In3Al3N4As2 (space group Cm)
functional: BEEF-vdW
near-Fermi-level density of states (DOS, window half-width ≈ 0.4 eV): 0.086 states/eV per atom

Fe3IrSi4 (space group R3), neutral iron-on-iridium antisite defect (FeIr), supercell of 32 atoms
functional: TM
near-Fermi-level density of states (DOS, window half-width ≈ 0.4 eV): 0.630 states/eV per atom
spin polarisation near the Fermi level: 22.31 %
net magnetic moment of the simulation cell (spin only): 3.042 Bohr magnetons
maximum local spin moment: 0.312 Bohr magnetons

BaAg2Ge2 (space group I4/mmm), Ga substituting for Ge, 25% Ga
functional: r2SCAN+SOC
near-Fermi-level density of states (DOS, window half-width ≈ 0.4 eV): 0.367 states/eV per atom

La8PtAs3Te4 (space group R-3m), neutral Te interstitial, 32-atom cell
functional: TM
near-Fermi-level density of states (DOS, window half-width ≈ 0.4 eV): 0.514 states/eV per atom

L10 VIr (space group P4/mmm), Pt substituting for Ir, 1 in 16
functional: r2SCAN+SOC
near-Fermi-level density of states (DOS, window half-width ≈ 0.4 eV): 1.007 states/eV per atom

HfW2TiO8 (space group Imm2), nitrogen atom occupying an oxygen lattice site (NO) (site 1 of 4), with 3.12% nitrogen
functional: DFT-r2SCAN
remark: doubtful: the average over energy may be far from the value at the Fermi level itself, and can even change the other way
near-Fermi-level density of states (DOS, window half-width ≈ 0.4 eV): 0.388 states/eV per atom

Sr2YAg2 (space group P4/mbm), gold atom occupying a silver lattice site (AuAg), 1 out of 12
functional: DFT-PBEsol
near-Fermi-level density of states (DOS, window half-width ≈ 0.4 eV): 0.884 states/eV per atom

Ga5Al3N6P2 (space group Cm)
functional: DFT (LDA)
near-Fermi-level density of states (DOS, window half-width ≈ 0.4 eV): 0.036 states/eV per atom

MnCo2Sn (space group Fm-3m)
functional: WC
near-Fermi-level density of states (DOS, window half-width ≈ 0.4 eV): 0.434 states/eV per atom
spin polarisation near the Fermi level: 48.39 %
maximum local spin moment: 3.146 Bohr magnetons
experimental value: ordered moment 3.6 μB (L2_1, for Mn)

Y2Pd4CuGa3 (space group P-4m2)
functional: r2SCAN+SOC
near-Fermi-level density of states (DOS, window half-width ≈ 0.4 eV): 0.508 states/eV per atom

Hf5ZrN5 (space group C2/m), neutral hafnium vacancy defect (VHf) (site 3 of 3), supercell of 33 atoms
functional: DFT-r2SCAN
near-Fermi-level density of states (DOS, window half-width ≈ 0.4 eV): 0.339 states/eV per atom

Sr3MgAg8 (space group Cm)
functional: HSEsol
near-Fermi-level density of states (DOS, window half-width ≈ 0.4 eV): 0.432 states/eV per atom

MnCo2Al (space group Fm-3m), Pb substituting for Mn, 1 in 8
functional: optB88-vdW
near-Fermi-level density of states (DOS, window half-width ≈ 0.4 eV): 0.610 states/eV per atom
spin polarisation near the Fermi level: 65.19 %
net magnetic moment of the simulation cell (spin only): 28.99 Bohr magnetons
maximum local spin moment: 2.748 Bohr magnetons

TiSi (space group Cmcm), neutral O interstitial, 24-atom cell
functional: HISS
near-Fermi-level density of states (DOS, window half-width ≈ 0.4 eV): 0.334 states/eV per atom

NpIr2Si2 (space group P4/nmm), zinc atom occupying a silicon lattice site (ZnSi) (5-fold site), with 25% zinc
functional: PBEsol+SOC
remark: not the ground state
near-Fermi-level density of states (DOS, window half-width ≈ 0.4 eV): 1.391 states/eV per atom
net magnetic moment of the simulation cell (spin only): 6.056 Bohr magnetons
maximum local spin moment: 3.121 Bohr magnetons
largest orbital moment magnitude on any atom: 3.495 Bohr magnetons

RuCo3Si8 (space group Fmmm), Au substituting for Co (site 2 of 2), 1 in 6
functional: DFT-r2SCAN
near-Fermi-level density of states (DOS, window half-width ≈ 0.4 eV): 0.314 states/eV per atom